Simulation summary

rhombohedral La$_{2}$SbAs in R-3m, rhombohedral
functional: DFT-PBEsol
Debye temperature (elastic): 249.3 K